First-principles data

Bi2Si3O6(BO3)2 in I213 by r²SCAN → electronic permittivity 3.00, lowest optical vibration at Γ 55 cm⁻¹, highest vibration at Γ, with the longitudinal shift 1385 cm⁻¹
orthorhombic Hf$_{2}$SrRaO$_{6}$ in Cmmm by r²SCAN → electronic permittivity 4.25, lowest optical vibration at Γ 44 cm⁻¹, highest vibration at Γ, with the longitudinal shift 820 cm⁻¹, mean frequency of the polar vibrations 134 cm⁻¹
rhombohedral MgCN$_{2}$ in R$\bar{3}$m by HSE06 → electronic permittivity 3.19, lowest optical vibration at Γ 255 cm⁻¹, highest vibration at Γ, with the longitudinal shift 2320 cm⁻¹
rhombohedral SnNaP in R3m by r²SCAN → electronic permittivity 8.93, lowest optical vibration 94 cm⁻¹, highest vibration at Γ, with the longitudinal shift 325 cm⁻¹, frequency of Na in step with its own copies 124 cm⁻¹
LaBiO2Cl2 in P4/nmm by r²SCAN → electronic permittivity 4.94
monoclinic BeLiF$_{3}$ in C2/c by r²SCAN → electronic permittivity 1.95
monoclinic AlKSi$_{2}$O$_{6}$ in P2$_{1}$ by r²SCAN → electronic permittivity 2.25, lowest optical vibration 69 cm⁻¹, highest vibration at Γ, with the longitudinal shift 1189 cm⁻¹, polar coupling factor 1/ε∞ − 1/ε0 0.259; vs observed: AlKSi2O6 (leucite, I41/a): electronic permittivity 2.27 (above 10^12 Hz)
orthorhombic Mg$_{2}$NaKF$_{6}$ in Amm2 by r²SCAN → electronic permittivity 1.95, lowest optical vibration 46 cm⁻¹, highest vibration at Γ, with the longitudinal shift 615 cm⁻¹, polar coupling factor 1/ε∞ − 1/ε0 0.458
rhombohedral BeZnSi$_{2}$O$_{6}$ in R$\bar{3}$ by r²SCAN → electronic permittivity 2.42
orthorhombic HfK$_{4}$Te$_{3}$Br$_{2}$ in Cmcm by r²SCAN → electronic permittivity 5.30
orthorhombic Cu$_{2}$CsI$_{3}$ in Cmcm by r²SCAN → electronic permittivity 3.99, lowest optical vibration at Γ -30 cm⁻¹, highest vibration at Γ, with the longitudinal shift 151 cm⁻¹
beta-GaSe in P63/mmc by r²SCAN → electronic permittivity 6.78; vs observed: electronic permittivity 5.76 (hexagonal, along c)